Simulation summary

[PET-MAD-S 1.6 (machine-learned potential)] Na2CuBr3 (P-3m1): average volume per atom = 23.5 Å³/atom
[DFT (PBE)] CoPt2Ni9 (P4/mmm): enthalpy of formation = -0.04 eV per atom
[PBE+U] potassium vanadium oxide (K4V2O5) (C2/c): average volume per atom = 19.6 Å³/atom
[r2SCAN meta-GGA] ordered InGa0.5Al0.5O3 (P-6m2) (remark: without LO-TO splitting): highest-frequency Γ mode without LO–TO splitting = 739 cm-1